First-principles data

- MoSi2-type AlAu2 (101) surface, 15.6 Å thick: r2SCAN+SOC surface formation energy 1.28 J m⁻²
- RbLiH2BrCl3 (P1): DFT (PBEsol) formation energy per atom -1.23 eV atom⁻¹
- Nb3Mo3PtAl (R3): DFT (r2SCAN) cell length a 7.184 Å, unit-cell edge length c 8.742 Å
- Ir3Co5Ru4 (C2, No. 5): DFT (r2SCAN) average nearest-neighbor distance around Co (CN = 12) 2.586 Å, average nearest-neighbor distance around Ir (CN = 12) 2.603 Å
- Si5GeSn4 (C2, No. 5), Pb substituting for Si (Pb_Si) (site 5 of 5), 1 out of 15: hybrid DFT (HSE06) energy of substitution 0.43 eV
- Sb2SeS3 (Cm, No. 8): TM (remark: doubtful: it includes the strain energy of another functional's geometry) SbSe2–SbS2 mixing energy (C2/m endmembers as reference) -0.799 meV/atom
- NiCo (11-20) surface (P-6m2, No. 187), 6.1 Å thick: BEEF-vdW magnetization M 1.23 Bohr magnetons per atom
- Mn2CrSrF8 (Cmmm, No. 65): DFT (LDA) (remark: not the ground state; doubtful) hole effective mass (harmonic mean over directions) 2.986 m_0